According to LDA (VWN), intermetallic Fe$_5$Ga (space group P4/mmm, No. 123) has a DOS within ~0.2 eV of E$_F$ of 0.975 states/eV per atom, a near-E$_F$ spin polarization of -24.99 % and a largest single-site spin moment (m$_{max}$) of 2.473 μ_B.
At the evGW@r²SCAN level, BaPbHgO$_2$I$_2$ (space group Cm, No. 8) shows a calculated min. direct gap of 4.237 eV.
At the DFT-HSE06 level, YAuOS (space group Cmme, No. 67) (+1% equibiaxial strain in (001)) shows a unit cell dimension a of 5.631 Å, a lattice parameter b of 5.661 Å, a c-axis lattice parameter of 8.946 Å, a ρ of 7.779 g/cm3, a nearest-neighbor distance averaged over all atoms of 2.318 Å and a shortest bond length from Y to its first coordination sphere of 2.258 Å.
At the DFT-HSE06 level, intermetallic NbFe$_2$Al (space group P4/mmm, No. 123) shows a lowest ω$_{opt}$(Γ) (< 0 if imaginary) of 200.7 cm⁻¹.
At the PBEsol+DMFT level, intermetallic CoPdNi (space group Imm2, No. 44) (-1.6% equibiaxial strain in (001)) shows a maximum dynamically screened moment of a d shell in the paramagnetic state of 1.511 μ_B, a maximum instantaneous local moment of a d shell of 1.842 μ_B and a quasiparticle mass renormalisation of 3.610.
According to rev-vdW-DF2, SNF$_3$ (space group Pnma, No. 62) has a CBM effective mass of 0.89 m₀.
According to PBEsol+DMFT, intermetallic Y$_2$CoIr$_2$Au (space group C2/m, No. 12) has a maximum dynamically screened moment of a d shell in the paramagnetic state of 0.980 μ_B, a maximum instantaneous local moment of a d shell of 1.657 μ_B and a quasiparticle mass renormalisation of 1.863.
According to r²SCAN+D3(BJ), RuBi4Br2 (space group I4/m) (+3% biaxial strain in the (110) plane, other dimensions held) has an E$_{strain}$ of 9.511 meV atom⁻¹ and a ⟨σ$_∥$⟩ (tension positive) of 1.554 GPa.
At the OFR2 level, manganese hafnium silicide (Mn$_2$Hf$_3$Si$_4$) (space group C2/m, No. 12) (+0.75% equibiaxial strain in (001)) shows a DOS within ~0.2 eV of E$_F$ of 0.525 states/eV per atom.
According to DFT (LDA), InB3N4 (space group Imm2) (on the lattice of GaB3N4) has a DOS within ~0.2 eV of E$_F$ of 0.043 states/eV per atom.
At the DFT-HSE06 level, SrCu2GeSe4 (space group P3221) shows a lowest photon energy hν with α ≥ 10 μm⁻¹ of 2.345 eV, a R(589 nm) of 28.60 %, a refractive index at 589 nm of 3.279, an imaginary part of the refractive index at 589 nm of 0.243, a refractive index at 193 nm of 2.360 and an imaginary part of the refractive index at 193 nm of 1.455.
At the DFT-r2SCAN level, zirconium nickel sulfide (Zr$_2$NiS$_4$) (space group Cm, No. 8) shows a V/N of 19.3 A^3/atom.
According to DFT-r2SCAN, LiAlTi2O6 (space group Pmm2) has a unit cell dimension a of 3.302 Å, a lattice parameter b of 8.499 Å, a c-axis lattice parameter of 4.572 Å, a ρ of 2.921 g/cm3 and a nearest-neighbor distance averaged over all atoms of 1.795 Å.
According to DFT-PBEsol, SrNiGe2 (space group Cmcm) (-2.4% biaxial strain in the (010) plane) has a DOS within ~0.2 eV of E$_F$ of 0.478 states/eV per atom, an E$_{strain}$ of 8.163 meV atom⁻¹ and a ⟨σ$_∥$⟩ (tension positive) of -2.884 GPa.
According to DFT-PBEsol, MoCu3S4 (space group P-42m) has a calculated E$_g$ of 0.00 eV.
At the DFT-r2SCAN level, titanium yttrium nitride (Ti$_6$Y$_2$N) (space group P$\bar{3}$m1, No. 164) (under an applied pressure of 3 GPa) shows a V/N of 18.3 A^3/atom.